When tetragonal MgLiH2 (No. 123) is calculated with LAK, the heat of formation is -0.02 eV atom⁻¹.

When orthorhombic Co3W (No. 47) (FM state) is calculated with r²SCAN (remark: doubtful: it includes the strain energy of another functional's geometry), the heat of formation is 0.19 eV atom⁻¹.

When trigonal In6SbAs5 (No. 156) is calculated with PET-MAD-S 1.6+D3(BJ) (machine-learned potential), the heat of formation is -0.33 eV atom⁻¹.

When monoclinic SnGaYMgN4 (No. 6) is calculated with GGA-PBEsol, the heat of formation is -0.67 eV atom⁻¹.

We ran SevenNet-0+D3(BJ) (machine-learned potential) on monoclinic PtHfSe4 (No. 10) and found that its heat of formation is -0.81 eV atom⁻¹.

Measurements on Gd2O3 (phase not stated) find a formation enthalpy of -1816 kJ/mol (from heat of combustion of Gd metal, per Gd atom). When monoclinic Gd2O3 (gadolinia) (No. 12) is calculated with MACE-MPA-0 (machine-learned potential), the heat of formation is -3.59 eV atom⁻¹.

We ran SevenNet-0 (machine-learned potential) on hexagonal NbTaS4 (No. 187) (remark: doubtful: it includes the strain energy of another functional's geometry) and found that its heat of formation is -1.02 eV atom⁻¹.

We ran r²SCAN on trigonal HfVSSe3 (No. 156) (FM state) (remark: doubtful: it includes the strain energy of another functional's geometry) and found that its heat of formation is -1.21 eV atom⁻¹.